First-principles data

Formula, Space group, Method, Remark, Magnetization M [μB per atom]
Nb2WVO8, Cmm2, PBEsol, not the ground state, 0.2